formula	system	method	remark	XPS chemical shift of Zn 2p3/2 from the substrate component [eV]
hydroxylated wurtzite ZnO(0001), with 5.6 bridging OH per nm²	surface Zn atom (bonded to 4 O; 1.4 Å below the adsorbate-free surface's top heavy atom) beside the adsorbed product of the step O-ZnEt* + OH → O-Zn(OH)* + Et (earlier: ZnEt2 binds at O-H and loses Et as C2H6), coverage 0.92 per nm²	HSE06 ΔSCF on r2SCAN+rVV10 geometries	its lab check passed, but had no case like this; the slab has an unscreened polarization field; the slab's own field lowers the top's lines by roughly 0.2 eV against the substrate's; the product may have lower forms	0.78